Calculated properties

Ta4N3 (space group I4/mmm), interstitial Ti, vacancy-ordered rock-salt structure / optB86b-vdW on r²SCAN geometries (remark: not checked against measurements) / heat of solution of Ti from bulk titanium: 6.49 eV
O on C's site with added H near the interface of nitrided SiO2 on the polar faces of 4H-SiC, 3.3 Å into the 4H-SiC from interface 1, the Si face, (0001), of 4H-SiC against nitrided SiO2 / TASK (remark: one site in one model; a metastable level in HSE06; the same calculation in HSE06 missed its lab check) / ε(+3/+2) − E_VBM, 4H-SiC: 1.28 eV